First-principles data

## rhombohedral MnNaCl3 (space group R-3), biaxially strained by -3% in the (11-20) plane
PBEsol+DMFT results
largest lasting moment of a d shell in the paramagnet: 4.876 μB
largest instantaneous moment of a d shell: 4.888 μB

## rhombohedral MoS2 (space group R-3m), cell parameters taken from HfS2
PBEsol+DMFT results
largest lasting moment of a d shell in the paramagnet: 1.240 μB
largest instantaneous moment of a d shell: 2.159 μB
mass enhancement of the quasiparticles: 2.239

## tetragonal FeLaGe3 (space group I4mm), biaxially strained by -0.75% in the (001) plane
PBEsol+DMFT results
largest lasting moment of a d shell in the paramagnet: 0.246 μB
largest instantaneous moment of a d shell: 1.718 μB
mass enhancement of the quasiparticles: 1.269

## Zr3MnO (space group Pm-3m), -3% uniaxial strain along [110], other dimensions held
PBEsol+DMFT results
largest lasting moment of a d shell in the paramagnet: 3.493 μB
largest instantaneous moment of a d shell: 3.668 μB

## cubic GaAu2Mn (space group Fm-3m), cell parameters taken from MnCu2Ga
PBEsol+DMFT results
largest lasting moment of a d shell in the paramagnet: 3.261 μB
largest instantaneous moment of a d shell: 3.436 μB

## Z phase (CrTaN), biaxially strained by -0.5% in the (100) plane
PBEsol+DMFT results
largest lasting moment of a d shell in the paramagnet: 0.128 μB
largest instantaneous moment of a d shell: 1.871 μB
mass enhancement of the quasiparticles: 1.196

## A15 Mo3Ge
PBEsol+DMFT results
largest lasting moment of a d shell in the paramagnet: 0.047 μB
largest instantaneous moment of a d shell: 1.748 μB
mass enhancement of the quasiparticles: 1.100

## tetragonal AlGaTi (space group P4/nmm), cell parameters taken from HfGaAl
PBEsol+DMFT results
largest lasting moment of a d shell in the paramagnet: 0.205 μB
largest instantaneous moment of a d shell: 1.669 μB
mass enhancement of the quasiparticles: 1.200

## orthorhombic Ir5Mo (space group Cmmm)
PBEsol+DMFT results
largest lasting moment of a d shell in the paramagnet: 0.079 μB
largest instantaneous moment of a d shell: 1.747 μB
mass enhancement of the quasiparticles: 1.024

## trigonal Sn2NbCa3O9 (space group P-3m1)
PBEsol+DMFT results
largest lasting moment of a d shell in the paramagnet: 0.837 μB
largest instantaneous moment of a d shell: 1.485 μB

## tetragonal TiZrAl2 (space group P4mm)
PBEsol+DMFT results
largest lasting moment of a d shell in the paramagnet: 0.228 μB
largest instantaneous moment of a d shell: 1.661 μB
mass enhancement of the quasiparticles: 1.123

## tetragonal Pt2PdV (space group P4/mmm)
PBEsol+DMFT results
largest lasting moment of a d shell in the paramagnet: 1.320 μB
largest instantaneous moment of a d shell: 2.206 μB
mass enhancement of the quasiparticles: 2.099

## tetragonal AlZn2Rh4Hf (space group P4/mmm)
PBEsol+DMFT results
largest lasting moment of a d shell in the paramagnet: 0.028 μB
largest instantaneous moment of a d shell: 1.122 μB
mass enhancement of the quasiparticles: 1.076

## hexagonal Mo3N (space group P6_322)
PBEsol+DMFT results
largest lasting moment of a d shell in the paramagnet: 0.083 μB
largest instantaneous moment of a d shell: 1.775 μB
mass enhancement of the quasiparticles: 1.138

## hexagonal V4SiC2S (space group P-6m2), cell parameters taken from Ti4SiC2S
PBEsol+DMFT results
largest lasting moment of a d shell in the paramagnet: 0.263 μB
largest instantaneous moment of a d shell: 1.835 μB
mass enhancement of the quasiparticles: 1.279

## Mn7S3Te4 (space group Imm2), on the lattice of Zn7S3Te4
PBEsol+DMFT results
largest lasting moment of a d shell in the paramagnet: 4.396 μB
largest instantaneous moment of a d shell: 4.451 μB

## rhombohedral Zn3RuCa2 (space group R-3m)
PBEsol+DMFT results
largest lasting moment of a d shell in the paramagnet: 0.055 μB
largest instantaneous moment of a d shell: 1.325 μB
mass enhancement of the quasiparticles: 1.054

## Sc4Mo4Sn3Ge (space group I4mm)
PBEsol+DMFT results
largest lasting moment of a d shell in the paramagnet: 0.100 μB
largest instantaneous moment of a d shell: 1.760 μB
mass enhancement of the quasiparticles: 1.055

## LiAg3TiS4 (space group P-43m)
PBEsol+DMFT results
largest lasting moment of a d shell in the paramagnet: 0.000 μB
largest instantaneous moment of a d shell: 1.511 μB

## orthorhombic Ni4Pt2CoFe (space group C222)
PBEsol+DMFT results
largest lasting moment of a d shell in the paramagnet: 2.665 μB
largest instantaneous moment of a d shell: 2.864 μB

## cubic Al4NbLu (space group F-43m)
PBEsol+DMFT results
largest lasting moment of a d shell in the paramagnet: 0.087 μB
largest instantaneous moment of a d shell: 1.749 μB
mass enhancement of the quasiparticles: 1.085

## cubic RuCrTa2 (space group Fm-3m)
PBEsol+DMFT results
largest lasting moment of a d shell in the paramagnet: 0.087 μB
largest instantaneous moment of a d shell: 1.791 μB
mass enhancement of the quasiparticles: 1.107

## orthorhombic NiMg2N2 (space group Fmmm)
PBEsol+DMFT results
largest lasting moment of a d shell in the paramagnet: 0.354 μB
largest instantaneous moment of a d shell: 1.111 μB
mass enhancement of the quasiparticles: 1.559

## trigonal TiSn4S4Se6 (space group P3m1)
PBEsol+DMFT results
largest lasting moment of a d shell in the paramagnet: 0.000 μB
largest instantaneous moment of a d shell: 1.426 μB